First-principles data

1. ZrSi2 (space group Cmcm), free-standing 0.59 nm diameter [001] nanowire, 6 atoms per repeat, as Zr2Si4: RPBE on rescaled r²SCAN geometries density of states at the Fermi level 0.573 states/(eV atom)
2. hexagonal tungsten monocarbide (WC) (space group P6̄m2), freestanding 0.71-nm-thick (0001)-oriented thin film, ordered array of 6.8 fluorine adatoms per nm² on the upper face of 5 atomic layers ending in tungsten on both sides: r²SCAN DOS at EF per conductor atom 0.420 states/(eV atom)
3. cubic aluminium (Al) (space group Fm3̄m), randomly distributed substitutional Zr on Al sites, 12.0 defects per 100 lattice sites: r²SCAN on PBEsol geometries density of states at the Fermi level 0.44 states/(eV atom)
4. Pt2Si (space group I4/mmm), free-standing 0.63 nm diameter [100] nanowire, 8 atoms per repeat, as Pt5Si3: PBEsol on rescaled r²SCAN geometries (remark: partly reconstructed from the ideal cut) broadened density of states at the Fermi level (EF in the band gap) 0.204 states/(eV atom)
5. trigonal Al₃Pd₂ (space group P3̄m1), free-standing [0001] nanowire (d = 0.63 nm), 10 atoms per unit cell, composition Al₆Pd₄: r²SCAN broadened density of states at the Fermi level (EF in the band gap) 0.0086 states/(eV atom)
6. orthorhombic Ru₂Si (space group Pnma), freestanding 0.8-nm-thick (010)-oriented thin film, thickness of 4 atomic planes: PBEsol + non-self-consistent spin-orbit coupling on rescaled r²SCAN geometries density of states at the Fermi level 0.550 states/(eV atom)
7. trigonal tantalum heminitride (Ta₂N) (space group P3̄m1), free-standing [0001] nanowire (d = 0.46 nm), 6 atoms per unit cell, composition Ta₄N₂: PBEsol on rescaled r²SCAN geometries density of states at the Fermi level 0.732 states/(eV atom)
8. cubic gold dialuminide (AuAl₂) (space group Fm3̄m), freestanding 1.7-nm-thick (110)-oriented thin film, thickness of 8 atomic planes: PBEsol on rescaled r²SCAN geometries density of states at the Fermi level 0.344 states/(eV atom)
9. Nb3Al (space group Pm-3n), free-standing 0.64 nm thick (111) film, 9 atomic layers, both faces Al-terminated: PBEsol + non-self-consistent spin-orbit coupling on rescaled r²SCAN geometries density of states at the Fermi level 0.991 states/(eV atom)
10. hexagonal elemental ruthenium (Ru) (space group P6₃/mmc), randomly distributed substitutional F on Ru sites, 3.1 defects per 100 lattice sites: GGA-PBEsol (remark: many defects may have changed form on relaxing) density of states at the Fermi level 0.82 states/(eV atom)
11. cubic rhodium aluminide (RhAl) (space group Pm3̄m), randomly distributed substitutional Ti on Al sites, Al-site fraction 6%, overall site fraction 2.8/100: GGA-PBEsol density of states at the Fermi level 0.30 states/(eV atom)
12. trigonal Al₃Pt₂ (space group P3̄m1), freestanding 0.21-nm-thick (011̄2)-oriented thin film, thickness of 3 atomic planes: r²SCAN density of states at the Fermi level 0.350 states/(eV atom)